Simulation summary

Compound  Space group  Case  Theory  Remark  Result
Cu<sub>3</sub>IrMg<sub>4</sub>  P4/mmm  -  SevenNet-0 (machine-learned potential)  -  lowest zone-center optical phonon frequency (negative if imaginary) 42.19 1/cm
Ag<sub>2</sub>Li<sub>7</sub>  P-31m  -  MACE-MPA-0 (machine-learned potential)  -  lowest zone-center optical phonon frequency (negative if imaginary) 74.39 1/cm
PbRhHf  Pnma  -  DFT (PBEsol)  -  lowest zone-center optical phonon frequency (negative if imaginary) 59.72 1/cm
Mg<sub>4</sub>Hg<sub>2</sub>SeTe<sub>5</sub>  P3m1  -  DFT (r2SCAN)  -  lowest zone-center optical phonon frequency (negative if imaginary) 17.48 1/cm
GaAlLa<sub>2</sub>O<sub>6</sub>  R-3  -  DFT (PBEsol)  -  lowest zone-center optical phonon frequency (negative if imaginary) 26.57 1/cm; photon energy at which the absorption coefficient reaches 10 μm⁻¹ 4.886 eV; 589 nm reflectivity 15.27 %; n(589 nm) 2.283; k (589 nm) 0.000; n(193 nm) 2.507
carbon dioxide  R-3c  pressurized to 3 GPa  rVV10  -  lowest zone-center optical phonon frequency (negative if imaginary) 53.25 1/cm
Cs2InCrBr6  Fm-3m  -  DFT (PBEsol)  not the ground state  lowest zone-center optical phonon frequency (negative if imaginary) 16.91 1/cm
BaCdAsF  P4/nmm  -  DFT (PBEsol)  -  lowest zone-center optical phonon frequency (negative if imaginary) 58.50 1/cm
Al<sub>4</sub>AsSb<sub>3</sub>  I-42m  -  PET-OMat-S (machine-learned potential)  -  lowest zone-center optical phonon frequency (negative if imaginary) 69.79 1/cm
CsBiTe2  R3m  -  DFT (LDA)  -  lowest zone-center optical phonon frequency (negative if imaginary) 49.37 1/cm
CH3N3O2Se  P-1  -  r2SCAN+D3(BJ)  -  lowest zone-center optical phonon frequency (negative if imaginary) 50.18 1/cm
Ga<sub>2</sub>CuPSe<sub>2</sub>  I-4m2  -  SevenNet-0 (machine-learned potential)  -  lowest zone-center optical phonon frequency (negative if imaginary) 58.97 1/cm
Al<sub>2</sub>Li<sub>2</sub>GeO<sub>6</sub>  C2/m  -  SevenNet-l3i5 (machine-learned potential)  -  lowest zone-center optical phonon frequency (negative if imaginary) 169.7 1/cm
Ni<sub>3</sub>Cu<sub>2</sub>Co<sub>2</sub>  Cm  -  SevenNet-l3i5 (machine-learned potential)  -  lowest zone-center optical phonon frequency (negative if imaginary) 135.0 1/cm
InCuGd  P-62m  -  SevenNet-l3i5 (machine-learned potential)  -  lowest zone-center optical phonon frequency (negative if imaginary) 67.05 1/cm
AlInB<sub>2</sub>N<sub>4</sub>  P3m1  -  MACE-MPA-0 (machine-learned potential)  -  lowest zone-center optical phonon frequency (negative if imaginary) 73.29 1/cm
ZrHfZn<sub>2</sub>N<sub>4</sub>  P2/m  -  HISS+SOC  -  lowest zone-center optical phonon frequency (negative if imaginary) 43.99 1/cm
Zn<sub>6</sub>S<sub>3</sub>SeTe<sub>2</sub>  Cm  -  PET-MAD-S 1.6 (machine-learned potential)  -  lowest zone-center optical phonon frequency (negative if imaginary) 50.00 1/cm
Zn<sub>12</sub>ScHfY<sub>2</sub>  P-6m2  -  MACE-MPA-0 (machine-learned potential)  -  lowest zone-center optical phonon frequency (negative if imaginary) 37.89 1/cm
CaScSb2  I4/mmm  -  DFT (PBEsol)  -  lowest zone-center optical phonon frequency (negative if imaginary) -55.25 1/cm
orthorhombic KCu2PSe4  I222, no. 23  -  SevenNet-l3i5 (machine-learned potential)  -  lowest zone-center optical phonon frequency (negative if imaginary) -33.30 1/cm
InLi<sub>2</sub>Pr  Fm-3m  -  SevenNet-l3i5 (machine-learned potential)  -  lowest zone-center optical phonon frequency (negative if imaginary) 85.68 1/cm
Bi3Sb2Se  Immm  -  hybrid DFT (HSE06)  -  lowest zone-center optical phonon frequency (negative if imaginary) -88.02 1/cm
AlInCoSe<sub>4</sub>  I-4  -  SevenNet-0 (machine-learned potential)  -  lowest zone-center optical phonon frequency (negative if imaginary) 60.17 1/cm
B<sub>4</sub>P<sub>3</sub>As  Amm2  -  SevenNet-l3i5 (machine-learned potential)  -  lowest zone-center optical phonon frequency (negative if imaginary) 136.3 1/cm
Rh<sub>8</sub>Ge  I4/mmm  -  DFT (PBEsol)  -  lowest zone-center optical phonon frequency (negative if imaginary) 115.5 1/cm
Al<sub>2</sub>GaScO<sub>6</sub>  P-3m1  keeping the ScInAl<sub>2</sub>O<sub>6</sub> lattice  DFT (PBEsol)  -  lowest zone-center optical phonon frequency (negative if imaginary) 105.0 1/cm; mean high-frequency relative permittivity 4.104; directionally averaged long-wavelength refractive index 2.026; birefringence n<sub>∥</sub> − n<sub>⊥</sub> relative to the optic axis -0.093
HfPdMnGa  F-43m  -  MACE-MPA-0 (machine-learned potential)  -  lowest zone-center optical phonon frequency (negative if imaginary) 128.2 1/cm
Ni<sub>5</sub>FeAs  P4/mmm  -  DFT (PBEsol)  -  lowest zone-center optical phonon frequency (negative if imaginary) 154.6 1/cm
Fe<sub>2</sub>YCaO<sub>5</sub>  P4/mmm  -  PET-OMat-S (machine-learned potential)  -  lowest zone-center optical phonon frequency (negative if imaginary) -134.5 1/cm
ScCoBC  Pm  Pm order with 100% unlike pairs  MACE-MPA-0 (machine-learned potential)  -  lowest zone-center optical phonon frequency (negative if imaginary) 71.10 1/cm
Co<sub>2</sub>ZrSb  P6<sub>3</sub>/mmc  -  PET-OMat-S (machine-learned potential)  -  lowest zone-center optical phonon frequency (negative if imaginary) 86.34 1/cm